Simulation summary

HSE06@PBE run on Ge3N4 in P31c, at 16 GPa finished: computed energy band gap = 4.5 eV